Calculated properties

Formula & Space group & System & Method & Remark & Isotropic ¹⁷⁷Hf hyperfine coupling a [MHz] & Axial ¹⁷⁷Hf hyperfine coupling b (A∥ = a + 2b) [MHz] \\
\hline
monoclinic HfO$_{2}$ & P2$_{1}$/c, No. 14 & $\mathrm{Br_{O}}$, charge 0, spin 1/2, on the O site with 3 Hf at a mean 2.08 Å, about C1 symmetry, nucleus: Hf with 7 O at 2.05 to 2.24 Å, 3.47 Å from the atom with the most spin & r²SCAN on HSE06 geometries & hardly checked against measurements for such a metal; the orbital term is left out, and may be large; the isotropic part lacks core polarization & 6.11 & -0.34 \\
HfZrO4 & Pc & Ta on Hf's site next to Y on Hf's site, polar orthorhombic phase, Hf and Zr in alternate (001) planes, charge +1, spin 1/2, about C1 symmetry, nucleus: Hf with 7 O at 2.09 to 2.28 Å, 2.12 Å from the atom with the most spin & r²SCAN on HSE06 geometries & a lower, rearranged state exists; the isotropic part lacks core polarization & -16.6 & -0.45 \\